DFT results

According to rev-vdW-DF2, the reaction Ru(cyclo[CH2CHCHCHCHCH])(PhEt)* → Ru(PhEt)* + cyclo[CH2CHCHCHCHCH]* on Ru(10-15) (PhEt: ethylbenzene) has a d_TS(Ru-C), breaking bond of 3.15 Å, an absolute value of the transition-state imaginary frequency, frozen slab of 79 cm⁻¹, a net QTAIM charge on the adsorbate in the transition state of -0.81 e and a ZPE(TS) − ZPE(reactant state) of 0.02 eV.